trigonal W5MoN6 in P3m1, no. 156 by HSE06 => average DOS within approximately ±0.4 eV of the Fermi level 0.548 states/eV per atom
monoclinic Pt8Zn4Si3Ge in Cm, no. 8 by r2SCAN => average DOS within approximately ±0.4 eV of the Fermi level 0.294 states/eV per atom, alloy formation enthalpy from the P21/m parent compounds Pt2ZnSi and Pt2ZnGe 2.750 meV atom⁻¹
hexagonal Mg3Pt3Zn2 in P63/mcm, no. 193, substitutional Hg impurity at the Zn site, substitution level 1/8 by r2SCAN+SOC => average DOS within approximately ±0.4 eV of the Fermi level 0.343 states/eV per atom
Ti2Ir2In in P4/mbm, neutral In-on-Ir antisite, 40-atom cell by HSE06 => average DOS within approximately ±0.4 eV of the Fermi level 0.398 states/eV per atom
Sc8Sn2Se3S3 in C2/m by LDA => average DOS within approximately ±0.4 eV of the Fermi level 0.483 states/eV per atom
hexagonal Hf4ZnC2Sb in P-6m2, no. 187 by PBEsol => average DOS within approximately ±0.4 eV of the Fermi level 0.477 states/eV per atom
hexagonal Mg4Ir2GeSi in P-6m2, no. 187, substitutional As impurity at the Ge site, substitution level 1/4 by PBEsol => average DOS within approximately ±0.4 eV of the Fermi level 0.230 states/eV per atom
tetragonal Pt3Ni4Al7 in P4/mmm, no. 123 by N12 => average DOS within approximately ±0.4 eV of the Fermi level 0.396 states/eV per atom
rhombohedral Au2Cu3 in R-3m, no. 166 by r2SCAN+SOC => average DOS within approximately ±0.4 eV of the Fermi level 0.291 states/eV per atom
tetragonal HfTi5C3N3 in P4mm, no. 99, neutral Hf vacancy, 48-atom supercell by r2SCAN+SOC => average DOS within approximately ±0.4 eV of the Fermi level 0.263 states/eV per atom
orthorhombic Cu2GeSe3 in Imm2, P substituting for Se (next to 3 Cu and 1 Ge), 1 in 15 by vdW-DF2 => average DOS within approximately ±0.4 eV of the Fermi level 0.248 states/eV per atom
rhombohedral vanadium trioxide, substitutional H impurity at the O site, 8.33% H doping by HSE06 => average DOS within approximately ±0.4 eV of the Fermi level 0.005 states/eV per atom, net spin magnetic moment per cell 17 Bohr magnetons, largest local spin magnetic moment μ_spin 1.930 Bohr magnetons
tetragonal ScTiCu4Al2 in P4/mmm, no. 123, substitutional Hg impurity at the Al site (14-fold site), substitution level 1/8 by HSE06 => average DOS within approximately ±0.4 eV of the Fermi level 0.250 states/eV per atom
GeSi4C in Imm2, neutral C vacancy, 30-atom cell by PBEsol => average DOS within approximately ±0.4 eV of the Fermi level 0.190 states/eV per atom
monoclinic Sr3CaAl8 in Cm, no. 8, substitutional Zr impurity at the Sr site (next to 12 Al, 1 Ca and 3 Sr), substitution level 1/9 by PBEsol => average DOS within approximately ±0.4 eV of the Fermi level 0.508 states/eV per atom
orthorhombic Ba4Zn3Ge in Pmm2, no. 25, neutral antisite Zn on the Ge sublattice, 32-atom supercell by r2SCAN => average DOS within approximately ±0.4 eV of the Fermi level 0.830 states/eV per atom
Au5In in P2/m, neutral Au vacancy (site 2 of 3), 36-atom cell by r2SCAN => average DOS within approximately ±0.4 eV of the Fermi level 0.295 states/eV per atom
Ti2CuSn in P4/mmm, neutral Ti-on-Sn antisite, 32-atom cell by HSE06 => average DOS within approximately ±0.4 eV of the Fermi level 0.741 states/eV per atom
VIr3 in Pm-3m, Cu substituting for Ir, 1 in 24 by PBEsol => average DOS within approximately ±0.4 eV of the Fermi level 0.722 states/eV per atom
trigonal TiMoCN in P-3m1, no. 164 by r2SCAN => average DOS within approximately ±0.4 eV of the Fermi level 0.496 states/eV per atom
rhombohedral Ba8RhAu4 in R-3m, no. 166, substitutional In impurity at the Au site (site 1 of 2), substitution level 1/8 by PBEsol => average DOS within approximately ±0.4 eV of the Fermi level 0.784 states/eV per atom
rhombohedral Zr3CN in R3m, no. 160, neutral N vacancy, 35-atom supercell by r2SCAN (remark: doubtful: the average over energy may be far from the value at the Fermi level itself, and can even change the other way) => average DOS within approximately ±0.4 eV of the Fermi level 0.517 states/eV per atom
hexagonal HfZr5N6 in P-6m2, no. 187, neutral Zr vacancy (site 3 of 3), 48-atom supercell by r2SCAN+D3(BJ)-ATM => average DOS within approximately ±0.4 eV of the Fermi level 0.249 states/eV per atom
trigonal NbW2S3Se3 in P3m1, no. 156, neutral Se vacancy (site 1 of 3), 36-atom supercell by HSE06 => average DOS within approximately ±0.4 eV of the Fermi level 0.106 states/eV per atom
Sc3Zn4Si2 in P31m by HSE06 => average DOS within approximately ±0.4 eV of the Fermi level 0.292 states/eV per atom
orthorhombic PtAuAg2 in Pmm2, no. 25, substitutional Zn impurity at the Ag site (next to 6 Ag, 4 Au and 2 Pt), substitution level 1/16 by r2SCAN => average DOS within approximately ±0.4 eV of the Fermi level 0.340 states/eV per atom
Mo6IrCu in Pm-3, Pt substituting for Cu, 1 in 4 by r2SCAN+SOC => average DOS within approximately ±0.4 eV of the Fermi level 0.944 states/eV per atom
TiAl3-type Pd3In in I4/mmm, no. 139, substitutional Tl impurity at the In site, substitution level 1/8 by MGGAC => average DOS within approximately ±0.4 eV of the Fermi level 0.458 states/eV per atom
orthorhombic Mg4NiZn in Fmmm, no. 69, substitutional Ga impurity at the Zn site, substitution level 1/4 by r2SCAN => average DOS within approximately ±0.4 eV of the Fermi level 0.382 states/eV per atom
rhombohedral Ca2Mg3Pd in R-3m, no. 166, substitutional Zn impurity at the Mg site, 16.7% Zn doping by HSE12 => average DOS within approximately ±0.4 eV of the Fermi level 0.419 states/eV per atom
orthorhombic HfGaAl2 in Fmmm, no. 69 by r2SCAN+rVV10 => average DOS within approximately ±0.4 eV of the Fermi level 0.279 states/eV per atom
trigonal Sn5Te7 in P-3m1, no. 164, substitutional Sb impurity at the Sn site (site 3 of 3), 5% Sb doping by MVS => average DOS within approximately ±0.4 eV of the Fermi level 0.414 states/eV per atom